Compound, Case, Functional, Remark, "Core-level Si 2p3/2 binding energy (from the vacuum level of the adsorbate-free surface, calibrated to one measured line) [eV]", Core-level Si 2p3/2 binding-energy shift (relative to the substrate's own line) [eV]
clean (100) surface of silicon with p(2×2) ordering of buckled dimers, "surface Si atom (bonded to 3 Si, and to Cl of the adsorbate; 0.4 Å below the adsorbate-free surface's top heavy atom; one of 2 alike) beside intact adsorbed TaCl5, adsorbed at an areal density of 0.85/nm²", PBEsol ΔSCF on r²SCAN+rVV10 geometries, "its lab check passed, but had no case like this; partly dissociated, with a bond stretched by over 18%; at best metastable, as a reacted form is lower", 105.05, 0.71